Rh-Au-Bi compound RhAuBi2 (P-3m1) by the Boltzmann equation for a metal (r²SCAN, scaled by Ziman's formula, with PBEsol's spin-orbit correction) → phonon-limited resistivity at 77 K by Ziman's formula in r2SCAN, with any correction for spin-orbit coupling 5.84 μΩ cm
Sc4SbTe4 (C2/m) by the Boltzmann equation for a metal (r²SCAN, scaled by Ziman's formula, with PBEsol's spin-orbit correction) → phonon-limited resistivity at 77 K by Ziman's formula in r2SCAN, with any correction for spin-orbit coupling 5.51 μΩ cm
Ti-Ta-Mo compound Ti2Ta3Mo4 (P-3m1) by the Boltzmann equation for a metal (r²SCAN, scaled by Ziman's formula, with PBEsol's spin-orbit correction) → phonon-limited resistivity at 77 K by Ziman's formula in r2SCAN, with any correction for spin-orbit coupling 4.64 μΩ cm
Ta-W compound TaW3 (Fm-3m) by the Boltzmann equation for a metal (r²SCAN, scaled by Ziman's formula, with PBEsol's spin-orbit correction) → phonon-limited resistivity at 77 K by Ziman's formula in r2SCAN, with any correction for spin-orbit coupling 0.67 μΩ cm
Sc5Sb4S (I4/m), spin-orbit: if heavy by the Boltzmann equation for a metal (r²SCAN, scaled by Ziman's formula, with PBEsol's spin-orbit correction) → phonon-limited resistivity at 77 K by Ziman's formula in r2SCAN, with any correction for spin-orbit coupling 5.99 μΩ cm
LiSn4Se5 (lithium tin selenide) (I4/m) by the Boltzmann equation for a metal (r²SCAN, scaled by Ziman's formula, with PBEsol's spin-orbit correction) → phonon-limited resistivity at 77 K by Ziman's formula in r2SCAN, with any correction for spin-orbit coupling 23.90 μΩ cm
ScHfN2 (scandium hafnium nitride) (R-3m), spin-orbit: if heavy by the Boltzmann equation for a metal (r²SCAN, scaled by Ziman's formula, with PBEsol's spin-orbit correction) → phonon-limited resistivity at 77 K by Ziman's formula in r2SCAN, with any correction for spin-orbit coupling 0.76 μΩ cm
Y-Pd-Au compound YPd2Au4 (I4/mmm) by the Boltzmann equation for a metal (r²SCAN, scaled by Ziman's formula, with PBEsol's spin-orbit correction) → phonon-limited resistivity at 77 K by Ziman's formula in r2SCAN, with any correction for spin-orbit coupling 4.98 μΩ cm
C40 tantalum digermanide by the Boltzmann equation for a metal (r²SCAN, scaled by Ziman's formula, with PBEsol's spin-orbit correction) → phonon-limited resistivity at 77 K by Ziman's formula in r2SCAN, with any correction for spin-orbit coupling 6.86 μΩ cm
Ir4Cu2B3 (iridium copper boride) (Amm2) by the Boltzmann equation for a metal (r²SCAN, scaled by Ziman's formula, with PBEsol's spin-orbit correction) → phonon-limited resistivity at 77 K by Ziman's formula in r2SCAN, with any correction for spin-orbit coupling 1.44 μΩ cm
ZrSnGe (zirconium tin germanide) (Cmcm) by the Boltzmann equation for a metal (r²SCAN, scaled by Ziman's formula, with PBEsol's spin-orbit correction) → phonon-limited resistivity at 77 K by Ziman's formula in r2SCAN, with any correction for spin-orbit coupling 5.98 μΩ cm
Hf3Al4C6 (hafnium aluminum carbide) (R-3m) by the Boltzmann equation for a metal (r²SCAN, scaled by Ziman's formula, with PBEsol's spin-orbit correction) → phonon-limited resistivity at 77 K by Ziman's formula in r2SCAN, with any correction for spin-orbit coupling 2.82 μΩ cm
Rh-Pb compound RhPb2 (I4/mcm) by the Boltzmann equation for a metal (r²SCAN, scaled by Ziman's formula, with PBEsol's spin-orbit correction) → phonon-limited resistivity at 77 K by Ziman's formula in r2SCAN, with any correction for spin-orbit coupling 12.90 μΩ cm
Y2InSn3 (Cmmm) by the Boltzmann equation for a metal (r²SCAN, scaled by Ziman's formula, with PBEsol's spin-orbit correction) → phonon-limited resistivity at 77 K by Ziman's formula in r2SCAN, with any correction for spin-orbit coupling 5.13 μΩ cm
HfNbC2 (hafnium niobium carbide) (R-3m) by the Boltzmann equation for a metal (r²SCAN, scaled by Ziman's formula, with PBEsol's spin-orbit correction) → phonon-limited resistivity at 77 K by Ziman's formula in r2SCAN, with any correction for spin-orbit coupling 2.20 μΩ cm
Ti-W-Cu compound TiWCu (P4/nmm) by the Boltzmann equation for a metal (r²SCAN, scaled by Ziman's formula, with PBEsol's spin-orbit correction) → phonon-limited resistivity at 77 K by Ziman's formula in r2SCAN, with any correction for spin-orbit coupling 1.91 μΩ cm
ordered Hf0.5Zr0.5Ge2 (Amm2) by the Boltzmann equation for a metal (r²SCAN, scaled by Ziman's formula, with PBEsol's spin-orbit correction) → phonon-limited resistivity at 77 K by Ziman's formula in r2SCAN, with any correction for spin-orbit coupling 4.25 μΩ cm
Hf6C (hafnium carbide) (P-3m1), spin-orbit: if heavy by the Boltzmann equation for a metal (r²SCAN, scaled by Ziman's formula, with PBEsol's spin-orbit correction) → phonon-limited resistivity at 77 K by Ziman's formula in r2SCAN, with any correction for spin-orbit coupling 7.70 μΩ cm
Ti2TaAlC2 (titanium tantalum aluminum carbide) (P63/mmc) by the Boltzmann equation for a metal (r²SCAN, scaled by Ziman's formula, with PBEsol's spin-orbit correction) → phonon-limited resistivity at 77 K by Ziman's formula in r2SCAN, with any correction for spin-orbit coupling 2.15 μΩ cm
ordered Ta0.5Nb0.5C (R-3m), spin-orbit: if heavy by the Boltzmann equation for a metal (r²SCAN, scaled by Ziman's formula, with PBEsol's spin-orbit correction) → phonon-limited resistivity at 77 K by Ziman's formula in r2SCAN, with any correction for spin-orbit coupling 3.25 μΩ cm
Hf3ZnN (hafnium zinc nitride) (Cmcm), spin-orbit: if heavy by the Boltzmann equation for a metal (r²SCAN, scaled by Ziman's formula, with PBEsol's spin-orbit correction) → phonon-limited resistivity at 77 K by Ziman's formula in r2SCAN, with any correction for spin-orbit coupling 7.64 μΩ cm
FeSi-type ZrSb by the Boltzmann equation for a metal (r²SCAN, scaled by Ziman's formula, with PBEsol's spin-orbit correction) → phonon-limited resistivity at 77 K by Ziman's formula in r2SCAN, with any correction for spin-orbit coupling 3.74 μΩ cm
Ta-W compound Ta2W5 (R-3m) by the Boltzmann equation for a metal (r²SCAN, scaled by Ziman's formula, with PBEsol's spin-orbit correction) → phonon-limited resistivity at 77 K by Ziman's formula in r2SCAN, with any correction for spin-orbit coupling 0.69 μΩ cm
Ru-Sn compound RuSn2 (I4/mcm) by the Boltzmann equation for a metal (r²SCAN, scaled by Ziman's formula, with PBEsol's spin-orbit correction) → phonon-limited resistivity at 77 K by Ziman's formula in r2SCAN, with any correction for spin-orbit coupling 4.35 μΩ cm
ZrTa3C4 (zirconium tantalum carbide) (I4/mmm) by the Boltzmann equation for a metal (r²SCAN, scaled by Ziman's formula, with PBEsol's spin-orbit correction) → phonon-limited resistivity at 77 K by Ziman's formula in r2SCAN, with any correction for spin-orbit coupling 3.43 μΩ cm
Hf2NbSi2 (hafnium niobium silicide) (P4/mbm) by the Boltzmann equation for a metal (r²SCAN, scaled by Ziman's formula, with PBEsol's spin-orbit correction) → phonon-limited resistivity at 77 K by Ziman's formula in r2SCAN, with any correction for spin-orbit coupling 2.17 μΩ cm
indium monotelluride-II, spin-orbit: if heavy by the Boltzmann equation for a metal (r²SCAN, scaled by Ziman's formula, with PBEsol's spin-orbit correction) → phonon-limited resistivity at 77 K by Ziman's formula in r2SCAN, with any correction for spin-orbit coupling 5.45 μΩ cm
Nb5W3 (Im-3m), spin-orbit: if heavy by the Boltzmann equation for a metal (r²SCAN, scaled by Ziman's formula, with PBEsol's spin-orbit correction) → phonon-limited resistivity at 77 K by Ziman's formula in r2SCAN, with any correction for spin-orbit coupling 1.38 μΩ cm
La-Hf-Pd compound LaHfPd6 (Fm-3m), spin-orbit: if heavy by the Boltzmann equation for a metal (r²SCAN, scaled by Ziman's formula, with PBEsol's spin-orbit correction) → phonon-limited resistivity at 77 K by Ziman's formula in r2SCAN, with any correction for spin-orbit coupling 1.14 μΩ cm
Hf3Te2 (hafnium telluride) (I4/mmm) by the Boltzmann equation for a metal (r²SCAN, scaled by Ziman's formula, with PBEsol's spin-orbit correction) → phonon-limited resistivity at 77 K by Ziman's formula in r2SCAN, with any correction for spin-orbit coupling 13.86 μΩ cm
Zr10RhSb5 (zirconium rhodium antimonide) (I422) by the Boltzmann equation for a metal (r²SCAN, scaled by Ziman's formula, with PBEsol's spin-orbit correction) → phonon-limited resistivity at 77 K by Ziman's formula in r2SCAN, with any correction for spin-orbit coupling 23.26 μΩ cm
HfNb2C3 (hafnium niobium carbide) (P-3m1) by the Boltzmann equation for a metal (r²SCAN, scaled by Ziman's formula, with PBEsol's spin-orbit correction) → phonon-limited resistivity at 77 K by Ziman's formula in r2SCAN, with any correction for spin-orbit coupling 3.31 μΩ cm